Computed values

According to PBE+D3, monoclinic SiCO₄ (Cc, #9) has a calculated direct band gap of 6.484 eV. According to MACE-MPA-0 (machine-learned potential), a neutral missing N atom (VN) (site 3 of 3) in rhombohedral Hf₂Ti₃C₂N₃ (R3m, #160) (40-atom cell, chemical potentials of the pure elements) has a formation energy E_f of 3.29 eV. Measurements on undoped HfO2 (monoclinic, P21/c) find a band gap of 5.8 eV. According to HSE03, a neutral O interstitial in HfO2 (Pca21) (24-atom cell) has a calculated largest eigenvalue gap in the neighborhood of the Fermi level of 5.191 eV and a calculated occupied-unoccupied gap of 5.191 eV. At the PBEsol level, Pb substituting for Mo (PbMo) in orthorhombic ordered W₀.₅Mo₀.₅Si₂ (Fddd, #70) (1 in every 4 substituted) shows an energy of substitution of 7.86 eV. According to PBEsol, Cl substituting for S (ClS) (site 3 of 5) in trigonal Zn₆S₅Se (P3m1, #156) (1 in every 20 substituted) (remark: doubtful) has a length of lattice vector c of 18.86 Å and a ΔV_atom/V_atom of 1.797 %. According to WC, ZrCo6Si5Ge (P6mm) has a cell volume per atom of 12.0 Å^3/atom. According to BLYP, a neutral Cl vacancy (6-fold site) in Li6VCl8 (Fm-3m) (30-atom cell) has a total spin moment ms of the cell of 7 μ_B and a largest on-site spin moment of 2.438 μ_B. Measurements on CuO (tenorite, C2/c) find a work function of 5.3 eV. According to PBE, the (101) surface plane of tetragonal CuO (P4₂/mmc, #131) (10.2 Å thin film) has an electron work function of 5.41 eV. At the LDA level, tetragonal Al₆Co₅Ru (P4/mmm, #123) shows an electronic DOS in a window of about ±0.4 eV centered on the Fermi energy of 0.460 states/eV per atom. At the LDA level, the (100) surface plane of monoclinic GeSi₂ (C2/m, #12) (17.5 Å film with H-terminated surfaces) shows an ionization potential of 4.63 eV. According to PBEsol, the (001) surface plane of monoclinic AuPd (P2/m, #10) (11.5 Å thin film) has a surface formation energy of 1.37 J/m^2. At the PBE level, rhombohedral Al₃GaInAs₅ (R3m, #160) shows a lattice parameter along the a axis of 4.116 Å, a length of lattice vector c of 50.48 Å, a mass per unit volume of 4.305 g cm⁻³, a mean NN distance of 2.495 Å and a closest atom–atom distance of 2.474 Å. At the PBEsol level, trigonal Si₆Sn₃GeC₂ (P3, #143) shows a lattice parameter along the a axis of 6.517 Å and a length of lattice vector c of 6.242 Å. At the SevenNet-0 (machine-learned potential) level, the (112̄0) surface plane of trigonal ordered Mg₀.₅Zn₀.₅O (P3m1, #156) (6.6 Å thin film) shows a surface formation energy of 1.12 J/m^2. According to MACE-MPA-0 (machine-learned potential), antiperovskite InTi₃N has a cell volume per atom of 14.9 Å^3/atom. According to PBEsol, a sheet of HfSn3Te8 has an electronic DOS in a window of about ±0.4 eV centered on the Fermi energy of 0.411 states/eV per atom.